First-principles data

Compound	Space group	System	Method	Remark	Result
W(CH3)3* → W(CH3)2* + CH3* on W(110)	-	-	harmonic transition-state theory on rev-vdW-DF2	this method missed its lab check on barriers	log10 of the forward rate constant in s⁻¹ (200 °C) 10.7; log10 of the forward rate constant in s⁻¹ (300 °C) 11.0; log10 of the forward rate constant in s⁻¹ (400 °C) 11.3; log10 of the backward rate constant in s⁻¹ (300 °C, per site at unit coverages) 2.9
low-density amorphous InGaZnO4 (4.75 g/cm³)	-	In atom (bonded to 4 O and 1 H; to 4 O without the defect; 2.28 Å from the defect) at interstitial H (charge -1; as H on metal; nearest metals Ga at 1.6 Å, In at 2.3 Å, Zn at 2.7 Å, Ga at 3.0 Å and Ga at 3.0 Å)	r2SCAN	such values missed their lab check, which had only other elements; a learned potential made the glass; usually not the lowest form at this charge; includes a lasting rearrangement of the glass	quadrupole coupling C_Q of ¹¹⁵In 258 MHz; field-gradient asymmetry η 0.39
amorphous oxide of indium and scandium, metal atomic ratio 5:1	-	-	r2SCAN	a learned potential made the glass; not checked against measurements	mean In-O bond length 2.192 Å; mean Sc-O bond length 2.135 Å; mean coordination number of In 5.66; mean coordination number of Sc 5.75; mean coordination number of O 3.78
TiO2 in the rutile structure with Dy on 2 of the Ti sites and 1 O site left vacant in 12 formula units	-	lowest arrangement found, stress-free, space group P1, the ideal rutile cell's axes a ≤ b	PBEsol	the same calculation in PBEsol on the r2SCAN+rVV10 structure missed its lab check; the rutile cell is partly reconstructed; the rutile cell can't hold a distortion that may lower it	optical permittivity along a 5.77; optical permittivity along b 5.82; optical permittivity along c 6.46
cristobalite-like germanium diselenide	I-42d	lanthanum atom occupying a germanium lattice site	HSE06	a charge may not be stable; not checked against measurements	zero phonon line (electron capture at charge 0) 1.65 eV; relaxation energy (electron capture at charge 0) 0.83 eV; mean phonon energy (electron capture at charge 0) 16 meV; lower bound on the Huang Rhys factor (electron capture at charge 0) 51.1; classical barrier to nonradiative capture (electron capture at charge 0) 0.20 eV; emission peak if radiative (electron capture at charge 0) 0.82 eV
electron-impact ion-pair formation from gas-phase Ir(O2CH) giving Ir⁺ + O2CH⁻	-	-	B2GP-PLYP-D3(BJ)//ωB97X-D3(BJ)	not checked against measurements; a ground state's spin is unsure	thermochemical threshold energy at 0 K 8.47 eV
SiH3OC(CH3)(CHC(CH3)(O))* → SiH2OC(CH3)(CHC(CH3)(O))* + H* on Co/Si-terminated CoSi(100)	-	-	rev-vdW-DF2	this method missed its lab check; it probably has a faster way to split	energy of the transition state relative to the gas-phase reactant -2.72 eV
clean (111) surface of copper	-	reaction phenol → OPh* + H* (by O-H scission), 0.88 nm² cell, gas at 10 Pa	transition-state theory on optB88-vdW//r2SCAN+rVV10	r2SCAN+rVV10 missed its lab check on sticking probabilities	Arrhenius activation energy of the reaction from the adsorbed state (250 °C) 0.80 eV; log10 of the rate constant of the reaction from the adsorbed state in s⁻¹ (250 °C) 4.3; log10 of the reverse rate constant in s⁻¹ (250 °C) 6.7; log10 of the reaction probability per collision (250 °C) -5.7
Σ3 (771)/(113)[1-10] asymmetric tilt boundary in a diamond-cubic C bicrystal	-	-	PBEsol	from thin grains and few k-points, so it can be tenths of an eV off; the two grains' band edges are offset, which narrows the gap; a lower structure may exist; may depend on the cell's size	highest occupied level relative to the bulk valence band maximum -0.04 eV; lowest empty level relative to the bulk conduction band minimum -2.34 eV
amorphous Ga-Zn oxide (Ga:Zn = 1:2)	-	O atom (neighbours Ga at 1.84 Å (which has 4 O), Zn at 1.94 Å (4 O), Zn at 2.04 Å (4 O); 2.88 Å from the defect) at an O vacancy (charge +1; the missing O was bonded to 1 Ga and 2 Zn; nearest metals Ga at 1.7 Å, Zn at 2.0 Å, Zn at 2.3 Å, Ga at 3.2 Å and Ga at 3.5 Å)	r2SCAN	a learned potential made the glass; this form is never the stable one in HSE06	net s spin on the atom (in its PAW sphere) 0.007 electrons; net p spin on the atom (in its PAW sphere) 0.045 electrons
amorphous-phase Ga2O3	-	Ga atom (neighbours O at 1.89, 1.92, 1.98, 2.00 and 2.01 Å; nearest metal Ga at 2.93 Å; 3.21 Å from the defect) at interstitial H (charge +1; as a hydroxyl; nearest metals Ga at 2.4 Å, Ga at 2.5 Å, Ga at 2.6 Å, Ga at 2.7 Å and Ga at 3.2 Å)	r2SCAN	not checked against measurements; a learned potential made the glass; without the cell's charged background, about 0.2 eV higher per unit of positive charge; with the core hole its sign may differ	initial-state Ga 1s binding-energy shift (relative to its element's mean in the defect-free film) 0.24 eV; initial-state Ga 1s binding-energy shift (relative to the same atom without the defect) 0.32 eV
loss of a C atom from CCHCHCH(C)O* to the Ru(10-11) surface, leaving CCHCHCHO* + C*	-	-	optB88-vdW//rev-vdW-DF2	not checked against measurements	reaction energy (each species adsorbed separately) -1.09 eV
gas-phase dissociation SiCl2(SMe) → SiCl2 + SMe	-	-	PBE0-D3(BJ)//ωB97X-D3(BJ)	not checked against measurements	bond dissociation energy at 0 K 2.08 eV
Zr-doped tetragonal PbTiO3 (Zr on the Ti site at a head-to-tail 90° (101) domain wall)	-	charge 0, defect at (0.5, 0.5, 0.5) of the non-polar parent's cell, one defect per 89 Å² of wall	HSE06 on r2SCAN+rVV10 geometries	not checked against measurements	binding energy to the wall (positive if they attract) 0.156 eV; size of its energy difference between the two domains 0.006 eV
α-cristobalite SiO2(101) slab terminated by single silanols at a coverage of 4.9 nm⁻²	-	reaction O-H* + HfCl4 → O-HfCl3* + HCl, 1.63 nm² cell, gas at 10 Pa	transition-state theory on HSE06-D3(BJ)//r2SCAN+rVV10	not checked against measurements	Arrhenius activation energy of desorption of the gaseous product (250 °C) 0.27 eV; log10 of the rate constant of desorption of the gaseous product in s⁻¹ (250 °C) 13.0
rutile (titanium dioxide)	-	silver atom occupying a titanium lattice site, net spin 0 μB at charge -1 and 1 μB at charge -2, in a metastable form at charge -2	r2SCAN + one-dimensional multiphonon theory with HSE06 coupling	the spin is unsure; a lower electronic state was found; depends on the cell's size; the host also self-traps holes; other routes probably dominate; such values missed their lab check badly, and real capture can be far faster	direct multiphonon capture cross-section at 300 K (hole capture at charge -2) 1.5e-17 cm²
HF + SiH3(OSiH3) → SiH3F + SiH3(OH) (in water)	-	undissociated molecules at 1 mol/L in pure water, no explicit solvent	DLPNO-CCSD(T)/CBS//B3LYP-D4 plus ωB97M-V/SMD solvation	checked against only a few measurements; the continuum hydrates HF too weakly	Gibbs energy of reaction at 25 °C -24.0 kJ/mol
a Ga vacancy near the interface of amorphous Al2O3 on amorphous InGa3Zn2O8	-	2.2 Å into the amorphous InGa3Zn2O8 from interface 1	HISS	one site in one model; includes a wider rearrangement of the stack; the same calculation in HSE06 missed its lab check	transition level above valence band of amorphous InGa3Zn2O8 (+1/0) 1.54 eV; transition level above valence band of amorphous InGa3Zn2O8 (0/-1) 2.00 eV
Zr5GaSn3	P63/mcm	r2SCAN structure	r2SCAN with spin–orbit coupling	-	product ρλ of resistivity and mean free path (constant mean free path, along a) 35.5 ×10⁻¹⁶ Ω m²; product ρλ of resistivity and mean free path (constant mean free path, along c) 13.2 ×10⁻¹⁶ Ω m²; product ρλ of resistivity and mean free path (constant mean free path, from the conductivity's mean over directions) 22.7 ×10⁻¹⁶ Ω m²
the product complex of the gas-phase reaction Mo(N(CH3)2)4 + SiH3NHSiH3 → Mo(N(SiH3)2)(N(CH3)2)3 + HN(CH3)2	-	singlet; second reactant: a molecular model of an imide bridge; surface modeled: silicon nitride	ωB97X-D3(BJ)	-	H-N distance (bond that the reaction forms) 1.01 Å; H-N Mayer bond order (bond that the reaction forms) 0.93
N segregated at the Σ5 (210)[001] symmetric tilt grain boundary in fcc Rh	-	one solute atom per 0.81 nm²	RPBE	the same calculation in r2SCAN missed its lab check	segregation energy from an interstitial site in bulk Rh (negative if bound) (most stable site) -1.05 eV
boron nitride	F-43m	nitrogen vacancies, charge +1, no free-carrier scattering	r2SCAN + T-matrix and Boltzmann transport	this method missed its lab check on dopants that give free carriers; the defect's scattering is probably a little low; a lower structure may have been missed; this charge state may not be the stable one	lattice thermal conductivity at 300 K (1e17 defects/cm³) 813 W/(m K); lattice thermal conductivity at 300 K (1e18 defects/cm³) 798 W/(m K); lattice thermal conductivity at 300 K (1e19 defects/cm³) 693 W/(m K); lattice thermal conductivity at 300 K (1e20 defects/cm³) 399 W/(m K); lattice thermal conductivity at 300 K (1e21 defects/cm³) 163 W/(m K)
perovskite-type BaTiO3	-	(001) film at +2% biaxial strain, space group Amm2, pseudocubic axes a ≤ b, single domain at 0 K and fixed strain	LDA	the same calculation in r2SCAN+rVV10 missed its lab check; the cell is polar, so this may be a frozen ferroelectric's response	lowest principal static permittivity 26.3; middle principal static permittivity 43.6; highest principal static permittivity 108
amorphous Al2O3 with 7.2 OH per nm²	-	reaction O-[C3H9Si]* + AlMe2(OiPr) → O-AlMe(OiPr)* + [C3H9Si]Me (AlMe2(OiPr) = isopropoxodimethylaluminium) at a full inhibitor layer of (dimethylamino)trimethylsilane (bound by SiMe3(NMe2) + H* → SiC3H9* + C2H7N; 2.7 per nm²), less one molecule per cell,, 1.11 nm² cell	rev-vdW-DF2//r2SCAN+rVV10	not checked against measurements; a higher saddle may lie on the way; one patch of a glass that a learned potential made; the slab has a lower form	transition-state energy (relative to the separated reactants) -0.18 eV; activation barrier (from the adsorbed state) 1.96 eV
gas-phase formation of MoOCl2I and SiH2ClI from MoOCl3 and SiH2I2 via ligand exchange	-	-	transition-state theory with Eckart tunneling on PBE0-D3(BJ)//ωB97X-D3(BJ)	not checked against measurements	log10 of the rate constant in cm³ molecule⁻¹ s⁻¹ (100 °C, high-pressure limit) -18.7; log10 of the rate constant in cm³ molecule⁻¹ s⁻¹ (200 °C, high-pressure limit) -18.1; log10 of the rate constant in cm³ molecule⁻¹ s⁻¹ (300 °C, high-pressure limit) -17.8; log10 of the rate constant in cm³ molecule⁻¹ s⁻¹ (400 °C, high-pressure limit) -17.5
4H-SiC	P63mc	Pt on Si's site, on the hexagonal site of Si, net spin 1 μB at charge +1 and 2 μB at charge 0	HISS	the spin is unsure	mass-weighted displacement ΔQ between the charge states (+1/0) 0.85 amu^½ Å; largest displacement of an atom between the charge states (+1/0) 0.08 Å
elementary step WOF* + * → WF* + O* on tetragonal WSi2(112) with Si termination	-	-	optB88-vdW//rev-vdW-DF2	this method puts whole depositions too far uphill; the surface itself rearranges	reaction energy (each species adsorbed separately) 0.05 eV
CNH(ads) → NH(ads) + C(ads) on Si-terminated Mo3Si(110)	-	-	rev-vdW-DF2	not checked against measurements	reaction energy (each species adsorbed separately) -0.04 eV
slab model of the monoclinic ZrO2 (-101) surface (P21/c, free-standing, 8 cation layers)	-	with 3 H2O taken up on each face per 35 Å² cell	LDA on r2SCAN+rVV10 geometries	not checked against measurements	energy relative to the bulk monoclinic (P21/c) phase and free H2O at 0 K -184.0 meV per cation
ferroelectric orthorhombic hafnia	-	hydrogen interstitial, charge 0, spin 1/2, about C1 symmetry, nucleus: H with 1 O at 1.05 Å and 3 Hf at 2.30 to 2.54 Å, part of the defect and with the most spin	r2SCAN on HSE06 geometries	this charge is never the stable one; the electron may be partly the host's own	isotropic ¹H hyperfine coupling a 70.4 MHz; axial ¹H hyperfine coupling b (A∥ = a + 2b) 22.6 MHz; net spin on the atom (in its Voronoi cell) 0.273 electrons
amorphous In-Zn oxide (In:Zn = 1:5)	-	O atom (bonded to 1 In and 2 Zn; 3.73 Å from the defect) at an O vacancy (charge 0; the missing O was bonded to 4 Zn; nearest metals Zn at 1.4 Å, Zn at 1.7 Å, Zn at 2.1 Å, Zn at 2.5 Å and Zn at 3.6 Å)	LAK on r2SCAN geometries	such values missed their lab check; a learned potential made the glass	quadrupole coupling C_Q of ¹⁷O 4.58 MHz
an isolated pair of neutral Rb and Tl atoms	-	lowest electronic state found, relative to the separate atoms	scalar-relativistic LDA	not checked against measurements; lacks spin-orbit coupling, which matters here	interaction energy (1.8 Å apart) 12.52 eV; interaction energy (2 Å apart) 6.132 eV; interaction energy (2.2 Å apart) 2.862 eV; interaction energy (2.4 Å apart) 1.179 eV; interaction energy (2.6 Å apart) 0.341 eV; interaction energy (2.8 Å apart) -0.159 eV